Computed values

AlB in Cmcm by r²SCAN -> theoretical density 3.17 g/cc, decomposition energy (negative if stable) 189 meV/atom, E_coh 4.75 eV/atom, DOS at the Fermi level 0.28 per eV per atom
La2MgPtSe5 in P2_1 by r²SCAN+rVV10 -> theoretical density 6.69 g/cc, decomposition energy (negative if stable) 78 meV/atom, E_coh 4.97 eV/atom
Ta3Ni2Ga in P-3m1 by r²SCAN -> theoretical density 13.62 g/cc, decomposition energy (negative if stable) 148 meV/atom, E_coh 6.18 eV/atom, DOS at the Fermi level 0.60 per eV per atom
Ba2NiPdO5 in P-1 by r²SCAN+U -> theoretical density 6.21 g/cc, decomposition energy (negative if stable) 56 meV/atom
CuFeGaRhO5 in P3m1 by r²SCAN+U+rVV10 -> theoretical density 6.22 g/cc, decomposition energy (negative if stable) 77 meV/atom
Cr3BeP2 in Pmc2_1 by r²SCAN -> theoretical density 5.23 g/cc, decomposition energy (negative if stable) 79 meV/atom, E_coh 3.88 eV/atom, DOS at the Fermi level 0.38 per eV per atom
AgTaSb2S6 in P21/c by r²SCAN+rVV10 -> theoretical density 5.36 g/cc, decomposition energy (negative if stable) 88 meV/atom, E_coh 4.04 eV/atom, DOS at the Fermi level 0.15 per eV per atom
CaCu2O3 in Pmmn by r²SCAN+U -> theoretical density 4.93 g/cc, decomposition energy (negative if stable) 30 meV/atom
CuAuGeSe3 in Cc by r²SCAN+rVV10 -> theoretical density 7.00 g/cc, decomposition energy (negative if stable) 48 meV/atom, E_coh 3.55 eV/atom
MgGeBi2 in R3m by r²SCAN+rVV10 -> theoretical density 7.00 g/cc, decomposition energy (negative if stable) 113 meV/atom, E_coh 2.76 eV/atom, DOS at the Fermi level 0.11 per eV per atom
MnGaAlTe3Se in Pmn2_1 by r²SCAN+rVV10 -> theoretical density 4.94 g/cc, decomposition energy (negative if stable) 40 meV/atom, E_coh 3.49 eV/atom
BiCu4O3 in P-1 by r²SCAN+rVV10 -> theoretical density 7.97 g/cc, decomposition energy (negative if stable) 82 meV/atom, E_coh 4.10 eV/atom, DOS at the Fermi level 0.04 per eV per atom
CoNb4SiTe4 in Ibam by r²SCAN+rVV10 -> theoretical density 6.90 g/cc, decomposition energy (negative if stable) 69 meV/atom, E_coh 5.26 eV/atom, DOS at the Fermi level 0.19 per eV per atom
SrCdGa4O8 in Imm2 by r²SCAN -> theoretical density 5.43 g/cc, decomposition energy (negative if stable) 36 meV/atom, E_coh 4.76 eV/atom
ScGaHfO5 in P-1 by r²SCAN -> theoretical density 6.08 g/cc, decomposition energy (negative if stable) 31 meV/atom, E_coh 6.68 eV/atom
NaMg4 in P-6 by r²SCAN -> theoretical density 1.57 g/cc, decomposition energy (negative if stable) 12 meV/atom, E_coh 1.57 eV/atom, DOS at the Fermi level 0.38 per eV per atom
MgPdCu in Pnma by r²SCAN -> theoretical density 7.40 g/cc, decomposition energy (negative if stable) 144 meV/atom, E_coh 3.57 eV/atom, DOS at the Fermi level 0.32 per eV per atom
Cu2ZrO4 in I41/a by r²SCAN -> theoretical density 6.59 g/cc, decomposition energy (negative if stable) 42 meV/atom, E_coh 5.55 eV/atom
La2NbO5 in I4/m by r²SCAN -> theoretical density 5.99 g/cc, E_coh 6.94 eV/atom
Co8AlSi4 in R-3m by GGA-PBEsol -> theoretical density 7.43 g/cc, decomposition energy (negative if stable) 104 meV/atom, DOS at the Fermi level 0.63 per eV per atom
Co11Pt4Ge in I4/mmm by r²SCAN -> theoretical density 12.64 g/cc, decomposition energy (negative if stable) 58 meV/atom, E_coh 5.00 eV/atom, DOS at the Fermi level 0.71 per eV per atom
Ba2SmOsO6 in Fm-3m by r²SCAN -> theoretical density 7.76 g/cc, decomposition energy (negative if stable) -75 meV/atom
Na2Fe2Al2Mo3O16 in R3m by r²SCAN+U -> theoretical density 3.86 g/cc
marcasite manganese diantimonide by GGA-PBEsol -> theoretical density 7.97 g/cc, decomposition energy (negative if stable) 5 meV/atom, DOS at the Fermi level 0.74 per eV per atom
Cu3FeGaRh3O9 in P3m1 by r²SCAN+U -> theoretical density 6.56 g/cc, decomposition energy (negative if stable) 35 meV/atom
ZrNbSi2 in P-1 by r²SCAN -> theoretical density 6.02 g/cc, decomposition energy (negative if stable) 126 meV/atom, E_coh 6.10 eV/atom, DOS at the Fermi level 0.32 per eV per atom
ZnFeIn2Ga2O7N in Cm by r²SCAN+U -> theoretical density 6.31 g/cc, decomposition energy (negative if stable) 112 meV/atom
MgCoS2 in Pna2_1 by r²SCAN+rVV10 -> theoretical density 3.01 g/cc, decomposition energy (negative if stable) 78 meV/atom, E_coh 4.26 eV/atom
Zn2Ga2O5 in C2/m by r²SCAN -> theoretical density 6.35 g/cc, decomposition energy (negative if stable) 68 meV/atom, E_coh 4.40 eV/atom
Cd4TlAs3 in R-3m by r²SCAN -> theoretical density 6.98 g/cc, decomposition energy (negative if stable) 5 meV/atom, E_coh 2.03 eV/atom, DOS at the Fermi level 0.02 per eV per atom
MnFeSe2I in Pmmm by r²SCAN+rVV10 -> theoretical density 4.67 g/cc, decomposition energy (negative if stable) 300 meV/atom, E_coh 3.37 eV/atom, DOS at the Fermi level 0.53 per eV per atom
InOsO4 in P-42_1m by r²SCAN -> theoretical density 8.64 g/cc, decomposition energy (negative if stable) 7 meV/atom, E_coh 5.05 eV/atom